AlI3 adsorbed on Al-terminated θ-CuAl2(001) precovered with 3.8 (Cp) per nm², 1.83 nm² cell; rev-vdW-DF2 (remark: the surface itself rearranges; the search may have missed a lower arrangement of the layer); maximum Al–I bond distance in the adsorbate 2.56 Å
adsorbed Al(N(CH3)2)I2 on γ-TiAl(110) with Al termination; rev-vdW-DF2 (remark: some starts fell apart, so it may be short-lived); maximum Al–I bond distance in the adsorbate 2.79 Å